DFT results

Calculations on rock-salt MgO with 2 Al and 2 Li on Mg sites in a 16-formula-unit supercell (lowest arrangement found, stress-free, space group P4/mmm, pseudocubic axes a ≤ b ≤ c) with PBEsol on r²SCAN+rVV10 geometries (remark: not checked against measurements) yield a ⟨Z*aa⟩ of Al of 3.07 e, an average Born effective charge of Al along the b axis of 2.76 e, a mean Born effective charge Z*cc of Al of 2.76 e, a ⟨Z*aa⟩ of O of -1.97 e, an average Born effective charge of O along the b axis of -1.95 e and a mean Born effective charge Z*cc of O of -1.95 e.